[DFT-r2SCAN] trigonal VNi2P2 [P-3m1]: largest spin moment within a sphere = 1.18 μB
[DFT-r2SCAN] tetragonal TiCo4Zn3 [I4/mmm]: largest spin moment within a sphere = 1.32 μB, best other order less best altermagnet = -29 meV per magnetic atom
[DFT-r2SCAN] CaFeN3 [Pmma]: largest spin moment within a sphere = 2.35 μB
[DFT-r2SCAN] orthorhombic MgPa2S5 [Pbam]: largest spin moment within a sphere = 0.66 μB, best other order less best altermagnet = -16 meV per magnetic atom